When the etch step Br2(g) → Br (on a further Ge) + Br (on the site's neighbour Ge and the site's own Ge), with the surface's Ge-Ge (the named bond) parted (the first reaction of Br2 near the Ge-Ge back bond of (*Ge)2(*GeBr)GeBr) on Br-terminated Ge(100)-(2×1) (one Br per dimer atom) (1.28 nm² cell) is calculated with r2SCAN+rVV10 (remark: so low a frequency is only rough), the lower bound on the transition state's imaginary frequency is 70 cm-1.
When the etch step *SnF + HF(g) → *SnF-F + H (on 1 O) (HF splitting its H-F bond; once the site has reacted with 1 HF) on clean rutile SnO2(110) surface (1.29 nm² cell) is calculated with r2SCAN+rVV10 (remark: sensitive to the slab's thickness; so low a frequency is only rough), the lower bound on the transition state's imaginary frequency is 94 cm-1.
We ran r2SCAN+rVV10 on the reaction N-Ta(NtBu)(NEt2)2* + NH3 + NH3 → N-Ta(NtBu)(NH2)(NEt2)* + HNEt2 + NH3 (co-reactant's ligand exchange; following N-H* + Ta(NtBu)(NEt2)3 → N-Ta(NtBu)(NEt2)2* + HNEt2; the grafted Ta is bonded to one NH of the surface) on β-Si3N4(0001) slab with 6.0 NH2 and 6.0 NH surface sites per nm² (1.50 nm² cell) and found that its lower bound on the transition state's imaginary frequency is 441 cm-1.
When the etch step *Ta + *OH + HF(g) + HF(g) → *Ta-F + HF(g) + H2O(g) (HF turning OH into H2O, with a second HF as the proton's relay) on a-Ta2O5 (4.7 OH/nm²) (at a site with one Ta that starts bonded to O at 1.88, O at 1.89, O at 1.90, O at 1.91 and O at 2.05 Å, 1.27 nm² cell) is calculated with r2SCAN+rVV10 (remark: one patch of a glass that a learned potential made; the surface is metastable, as it has a lower form; so low a frequency is only rough), the lower bound on the transition state's imaginary frequency is 58 cm-1.
When the etch step F2(g) → F (on a further Si) + F (on the site's own Si), with the surface's Ge-Si and Si-Ge parted (the first reaction of F2 near the Si-Si back bond of (*Ge)(*Si)SiF2; once the site has reacted with 1 F2) on Si0.5Ge0.5(100)-(2×1), with one F on each dimer atom (at a site with one Si that starts bonded to F at 1.59, F at 1.59, Si at 2.34 and Ge at 2.38 Å, 1.22 nm² cell) is calculated with r2SCAN+rVV10 (remark: one random arrangement of the alloy; the saddle may be that of another motion; so low a frequency is only rough), the lower bound on the transition state's imaginary frequency is 65 cm-1.
We ran r2SCAN+rVV10 on the etch step (*O)3Si(CH3) + HF(g) + NH3(g) → (*O)3SiF + CH4(g) + NH3(g) (HF replacing CH3, with NH3 as the proton's relay) on α-cristobalite SiO2(101) with 4.9 Si-CH3 per 100 Å² (1.63 nm² cell) and found that its lower bound on the transition state's imaginary frequency is 814 cm-1.
When the etch step *OH + *OH → *O + H2O(g) (H2O forming from OH and a neighbouring OH; once the site has reacted with 2 HCl) on Al2O3 (amorphous, clean surface) (at a site with one O that starts bonded to H at 0.97, Al at 1.85, Al at 1.88 and Al at 2.40 Å, whose 0.97 Å bond breaks, 1.11 nm² cell) is calculated with r2SCAN+rVV10 (remark: one patch of a glass that a learned potential made; so low a frequency is only rough), the lower bound on the transition state's imaginary frequency is 175 cm-1.